DFT results

[SevenNet-0 (machine-learned potential)] tetragonal Zr5Ni2Au (space group P-4m2): volume = 18.7 Å³/atom
[DFT (PBEsol)] tetragonal HfZrSn2O8 (space group P422): volume = 11.1 Å³/atom
[DFT (PBEsol)] tetragonal Fe6Al2N (space group P4/mmm): formation energy = -0.30 eV/atom
[r2SCAN meta-GGA] FePtPd3Ni3 (space group Pmm2): lattice constant a = 3.717 Å, lattice constant b = 3.803 Å, lattice constant c = 7.451 Å, density = 11.77 g/cm³, mean distance to the nearest neighbour = 2.584 Å
[DFT-LDA] Sr2ZrO2Se2 (space group I4/mmm): hole mass (harmonic mean over directions) = 0.356 m_e, shear modulus (Hill average) = 54.65 GPa, Young's modulus (Hill average) = 135.7 GPa, elastic constant C11 = 217.5 GPa, elastic constant C12 = 84.54 GPa
[DFT-LDA] Cd2SiO4 (space group Pbam): calculated smallest direct gap = 0.987 eV
[r2SCAN meta-GGA] orthorhombic Ca3AlN3 (space group Cmcm) (remark: doubtful: it includes the strain energy of another functional's geometry): formation energy = -1.14 eV/atom
[r2SCAN meta-GGA] In2Al3AsP4 (space group R3m), +1.6% biaxial strain in the (0001) plane: electron effective mass = 0.37 m_e
[HSE06 hybrid DFT] tetragonal Ag2MgSiO4 (space group I-4), pressure: 2 GPa: lattice constant a = 4.947 Å, lattice constant c = 8.394 Å, density = 5.370 g/cm³, mean distance to the nearest neighbour = 1.857 Å, shortest distance from Mg to its first shell of neighbours = 1.936 Å, longest distance from Mg to its first shell of neighbours = 1.936 Å
[evGW@r2SCAN] orthorhombic CuHg2AlTe4 (space group Pmn2_1): calculated band gap = 0.62 eV
[DFT (PBEsol)] MgY2S3 (space group P-3m1): bulk modulus = 90 GPa
[DFT-LDA] hexagonal HfPdSb (space group P-62m), ε_biax = +1% in the (0001) plane: density of states within about 0.2 eV of the Fermi level = 0.733 states/eV per atom, energy relative to the unstrained cell = 1.683 meV/atom, mean in-plane stress, positive in tension = 1.484 GPa
[DFT-LDA] orthorhombic Mg2AgBr5 (space group Cmcm) (remark: doubtful): hole mass (harmonic mean over directions) = 1.611 m_e
[r2SCAN meta-GGA] tetragonal Nb5Mo3 (space group P4/mmm), -1.6% strain applied along the [001] axis: lattice constant a = 3.245 Å, lattice constant c = 12.81 Å, density = 9.261 g/cm³, mean distance to the nearest neighbour = 2.771 Å, shortest distance from Nb to its first shell of neighbours = 2.762 Å, longest distance from Nb to its first shell of neighbours = 3.269 Å
[SevenNet-l3i5 (machine-learned potential)] orthorhombic La4BiSe2S (space group Fmmm): volume = 29.9 Å³/atom
[GW (G₀W₀@r2SCAN)] hexagonal AlSe (space group P6_3mc), same cell size and shape as GaSe: calculated smallest direct gap = 3.255 eV
[TASK] V3Al2C2N3 (space group R3m), -3% biaxial strain in the (10-10) plane: density of states within about 0.2 eV of the Fermi level = 0.344 states/eV per atom
[PET-OMat-S (machine-learned potential)] tetragonal WNi4Ag3 (space group I4/mmm): shear modulus (Hill average) = 51.55 GPa, Young's modulus (Hill average) = 139.1 GPa, elastic constant C11 = 211.5 GPa, elastic constant C12 = 114.4 GPa, elastic constant C13 = 138.6 GPa, elastic constant C33 = 174.5 GPa
[DFT (PBEsol)] rhombohedral AmAs (space group R-3m) (remark: not the ground state): formation energy = -1.15 eV/atom
[rev-vdW-DF2] monoclinic Ta2S8ICl (space group C2): calculated band gap = 0.00 eV
[HSE06 hybrid DFT] triclinic Hg4Zn4SeSTe6 (space group P1), ε_biax = +1.2% in the (001) plane: calculated smallest direct gap = 0.591 eV
[r2SCAN+D3(BJ)] tetragonal MgSn5O6 (space group P4mm), (001) in-plane biaxial strain of +2%, no out-of-plane cell relaxation: mean distance to the nearest neighbour = 2.177 Å, shortest distance from Mg to its first shell of neighbours = 1.987 Å, longest distance from Mg to its first shell of neighbours = 1.987 Å
[PET-OMAD-S (machine-learned potential)] cubic CaLaAuZn (space group F-43m): volume = 24.4 Å³/atom
[DFT-LDA] TiIn2AlO6 (space group R3), -2% biaxial strain in the (0001) plane: density of states within about 0.2 eV of the Fermi level = 0.519 states/eV per atom, spin polarisation near the Fermi level = 91.86 %, largest spin moment on one atom = 0.703 μB